Simulation summary

hexagonal Ag4PtSe3 in P6_3/mmc by r²SCAN+rVV10 -> net magnetic moment μ 0.0 μ_B/atom
orthorhombic ScNiSi3 in Cmmm by r²SCAN -> average volume per atom 15 Å3/atom
monoclinic InGaSnO5 in P2/m by r²SCAN -> formation energy per atom -1.9 eV/atom
(001)-oriented tetragonal Mn3Ga surface in I4/mmm by r²SCAN -> γ_surf 1.6 J/m2
orthorhombic Cu3FeRh4O9 in Cmc2_1 by r²SCAN+U -> density ρ 6.84 g/cm^3, energy relative to the most stable decomposition products 30 meV atom⁻¹
zinc-blende CoO in F-43m by r²SCAN+U -> theoretical direct gap E_g^dir 1.59 eV
orthorhombic BaC2 in Cmcm by a learned potential, on a structure that the potential relaxed and DFT didn't -> volume of the MLFF-optimized structure without DFT optimization 18.74 Å3/atom, formation energy from a machine-learning potential on its own relaxed structure without DFT relaxation -0.084 eV/atom, machine-learned force field energy above the hull of competing phases (MLFF-optimised geometry, not optimised by DFT) 68 meV atom⁻¹; vs measured: BaC2 (I4/mmm): formation enthalpy -74.9 kJ/mol (298.15 K)
orthorhombic La2CoSn4 in Amm2, wavelength: 633, thickness: 10 by r²SCAN, from the optical spectrum -> intraband plasma energy ħω_p 2.08 eV
tetragonal Fe2Pt in I4/mmm by r²SCAN -> net magnetic moment μ 2.1 μ_B/atom
Cr2CuAs2 in Immm by r²SCAN+rVV10 -> density ρ 6.86 g/cm^3, energy relative to the most stable decomposition products 36 meV atom⁻¹, cohesion energy 3.84 eV/atom, Fermi-level density of states 0.27 per eV per atom
TiCo3B2 in R-3m by r²SCAN -> net magnetic moment μ 0.0 μ_B/atom
triclinic RuIrO5 in P-1 by r²SCAN+rVV10 -> average volume per atom 10 Å3/atom
rhombohedral NiPdO3 in R-3, start: r²SCAN by DFT (r²SCAN) -> starting DFT (r2SCAN) gap for G0W0 1.40 eV
(010)-oriented orthorhombic LiMgPO4 surface in Pnma by r²SCAN (remark: may be polar) -> γ_surf 1.4 J/m2
orthorhombic BiV3O6 in Pna2_1 by r²SCAN+U+rVV10 -> net magnetic moment μ 0.0 μ_B/atom
monoclinic Li2Mn2GeO5 in P2_1 by HSE -> theoretical electronic band gap 2.8 eV
TlGaSe2 in I-4m2 by r²SCAN+rVV10 -> bulk modulus B 46 GPa
MnFeRuO6 in P312, (0001) surface by r²SCAN+U -> ionisation energy 7.6 eV
monoclinic Sc6Ir2B in C2/m by r²SCAN -> formation energy per atom -0.6 eV/atom
monoclinic V12Si5O24 in C2 by r²SCAN+U -> density ρ 4.50 g/cm^3, energy relative to the most stable decomposition products 63 meV atom⁻¹
monoclinic Mn2IrO6 in C2/m by r²SCAN+U -> average volume per atom 10 Å3/atom
Zr6MnRu3Al2O2 in R-3m by r²SCAN -> formation energy per atom -1.3 eV/atom
hexagonal YCoGe in P-62m by r²SCAN -> density ρ 6.67 g/cm^3, energy relative to the most stable decomposition products 57 meV atom⁻¹, cohesion energy 4.84 eV/atom, Fermi-level density of states 0.24 per eV per atom
tetragonal BeNi4Al6SiO16 in I-42d by r²SCAN -> net magnetic moment μ 0.0 μ_B/atom
Ti2RuAl in Fm-3m by GGA-PBEsol -> bulk modulus B 172 GPa
Sn in Im-3m by r²SCAN -> formation energy per atom 0.2 eV/atom; vs measured: Sn (grey, Fd-3m): formation enthalpy -2 kJ/mol (298 K)
hexagonal V2MoSe6 in P6_3/mmc by r²SCAN+rVV10 -> formation energy per atom -0.8 eV/atom
cubic Y3Sn in Pm-3m by r²SCAN -> relative excess of N(E) just below E_F over N(E) just above 9 %, smaller of the densities of states just below and just above the Fermi level 0.61 per eV per atom
monoclinic CuMgO2 in C2/m by r²SCAN -> bulk modulus B 154 GPa
cubic BaSc2O4 in Fd-3m by r²SCAN -> density ρ 4.60 g/cm^3, energy relative to the most stable decomposition products 117 meV atom⁻¹, cohesion energy 6.54 eV/atom
tetragonal Ga4Ge3 in I4/mmm by r²SCAN -> formation energy per atom 0.2 eV/atom
cubic CdTe, temperature: 300 by r²SCAN+rVV10 -> c-axis lattice thermal conductivity at 300 K from the Boltzmann transport equation with r2SCAN 5.60 W/(m·K); vs measured: thermal conductivity 0.06 W/(cm K) (298 K, approximate value)